First-principles data

Compound & Space group & System & experiment & Theory & Remark & Result \\
\hline
AuAlS2 & P42/m & - & - & rev-vdW-DF2 & - & electron effective mass m* 0.53 m_0 \\
SrLu$_2$S$_2$H$_4$ & I4/mmm & - & - & r²SCAN0 & - & calculated direct gap E$_g$,dir 3.656 eV \\
Sc3Sb2 & R-3m & - & - & DFT-HSE06 & - & volume 25.7 Å³/atom \\
SrRu$_2$GeAs & I4mm & (001) biaxial strain, ε = +3% & - & DFT-PBEsol & without LO-TO splitting & highest-frequency Γ mode without LO–TO splitting 260 1/cm \\
Y$_2$Ru$_4$Ge$_2$AsP & Amm2 & - & - & DFT-r2SCAN & - & density ρ 8.116 g/cm^3; avg. NN distance r$_{NN}$ 2.517 angstrom; a 5.898 angstrom; unit-cell edge length b 5.891 angstrom; unit cell dimension c 9.814 angstrom; mean P–neighbor distance (5 nearest neighbors) 2.354 angstrom \\
WVN2 & P-6 & - & - & PET-MAD-S 1.6 (machine-learned potential) & without LO-TO splitting & highest-frequency Γ mode without LO–TO splitting 627 1/cm \\
Cd$_2$Zn$_3$S$_4$Se & I$\bar{4}$m2 & - & - & DFT-PBEsol & - & lowest ω$_{opt}$(Γ) (< 0 if imaginary) 34.53 1/cm \\
hcp copper & P6$_3$/mmc & - & Cu (Fm-3m): density = 8960 kg/m³ (at STP) & DFT-PBEsol & - & density ρ 9.317 g/cm^3; avg. NN distance r$_{NN}$ 2.521 angstrom; a 2.521 angstrom; unit cell dimension c 4.116 angstrom; ⟨d$_{NN}$⟩ (Cu site, 12-fold coordination) 2.521 angstrom \\
RhZnAl$_4$ & I4$_1$/amd & - & - & DFT-r2SCAN & - & basal-plane resistivity due to electron-phonon scattering at 300 K 10.57 μΩ-cm; c-axis electron-phonon resistivity at 300 K 10.42 μΩ-cm; EPC constant λ 0.414; electron mean free path λ (300 K) 10.72 nm \\
Mo2SSeTe2 & Pm & - & - & rVV10 & - & density of states N(E) averaged over approximately E$_F$ ± 0.2 eV 0.321 states/eV per atom; G$_{VRH}$ 23.99 GPa; VRH Young's modulus 61.25 GPa; VRH Poisson's ratio 0.277 \\
Ca$_2$Bi$_2$AlBO$_8$ & Cm & - & - & DFT-HSE06 & doubtful: it includes the strain energy of another functional's geometry & E$_{mix}$ (ref. CaBiBO$_4$ and CaBiAlO$_4$, both C2/m) 27.64 meV/atom \\
Li$_2$CaSe$_2$ & P$\bar{3}$m1 & - & - & DFT-PBEsol & - & hole eff. mass (directional harmonic avg.) 0.486 m_0; G$_{VRH}$ 29.75 GPa; VRH Young's modulus 72.42 GPa; second-order elastic constant C$_{11}$ 80.50 GPa; second-order elastic constant C$_{12}$ 22.52 GPa \\
CsGaAsH & P3m1 & - & - & PET-OMAD-S (machine-learned potential) & - & lowest ω$_{opt}$(Γ) (< 0 if imaginary) 65.18 1/cm \\
rutile niobium(IV) oxide & - & same cell size and shape as MoO$_2$ & - & PBEsol+U+SOC & - & density of states N(E) averaged over approximately E$_F$ ± 0.2 eV 0.784 states/eV per atom \\
Sr$_2$TaNbF$_{14}$ & Pm & (001) biaxial strain, ε = +1.5% & - & DFT-r2SCAN & - & ε$_s$ 9.0 \\
Ag$_2$CaSiSSe$_3$ & Cm & - & - & DFT-PBEsol & - & volume 24.4 Å³/atom \\